Simulation summary

a free-standing (100) film of 12 cation layers cut from α-PbO2-type (Pbcn) GeO2 (indexed on a 4.3 × 5.3 × 4.8 Å cell, bare) was studied in r2SCAN+rVV10 (remark: not checked against measurements), where its mean Bader charge of the cations in cation layer 1, counted inward from the surface and averaged over the two faces equals 2.46 e, its mean Bader charge of the cations in cation layer 2, counted inward from the surface and averaged over the two faces equals 2.58 e, its mean Bader charge of the cations in cation layer 3, counted inward from the surface and averaged over the two faces equals 2.58 e, its mean Bader charge of the cations in cation layer 4, counted inward from the surface and averaged over the two faces equals 2.58 e, its mean Bader charge of the cations in cation layer 5, counted inward from the surface and averaged over the two faces equals 2.58 e and its mean Bader charge of the cations in cation layer 6, counted inward from the surface and averaged over the two faces equals 2.58 e.